Computed values

| crystal | space group | case | theory | remark | enthalpy of formation [eV atom⁻¹] |
|---|---|---|---|---|---|
| Pt2Pd2Ni2AlGa | Pmmm | superlattice with a 1 + 1 repeat | HSE | doubtful | -0.74 |
| ordered MoSi0.5Ge1.5 | Amm2 | - | PET-MAD-S 1.6 (machine-learned potential) | - | -0.16 |
| CoCuF4 | P-421m | superlattice with a 2 + 2 repeat | GGA-PBEsol | - | -1.59 |
| YLuGe2 | Pmma | 1 + 1 superlattice | optB88-vdW | doubtful: the cell isn't fully relaxed | -0.81 |
| Rh2AlGa | R-3m | 4 + 4 superlattice | GGA-PBEsol | - | -0.90 |
| Y3ZrIr2Rh2 | P4/mmm | superlattice with a 4 + 4 repeat | PET-OMAD-S (machine-learned potential) | - | -0.80 |
| Cu6TiIn | Pmm2 | 1 + 1 superlattice | PET-OMAD-S (machine-learned potential) | - | -0.02 |
| V2Cu2AlIn | P4mm | superlattice with a 1 + 1 repeat | optB86b-vdW | doubtful: it includes the strain energy of another functional's geometry | -0.07 |
| SrAu2Sn2 | P4/nmm | - | SCAN | doubtful: it includes the strain energy of another functional's geometry | -0.72 |
| Ag2ScInS4 | P2221 | 2 + 2 superlattice | HSE | - | -0.91 |
| MnFeCo2Si2 | Pmc21 | superlattice with a 1 + 1 repeat | optPBE-vdW | doubtful: it includes the strain energy of another functional's geometry | -0.34 |
| Pd2Ga3 | P-3m1 | - | GGA-PBEsol | - | -0.56 |
| Sr2Ag2Bi2Se3S3 | P-1 | superlattice with a 2 + 2 repeat | DFT-LDA | doubtful: it includes the strain energy of another functional's geometry | -0.96 |
| Zr6Al2BC | Fm-3m | superlattice with a 1 + 1 repeat | PET-OMat-S (machine-learned potential) | - | -0.48 |
| HfZrTi2Ir2 | Imm2 | superlattice with a 1 + 1 repeat | PET-OMat-S (machine-learned potential) | - | -0.77 |
| PtGe2 | Pnnm | - | DFT-LDA | doubtful: it includes the strain energy of another functional's geometry | -0.38 |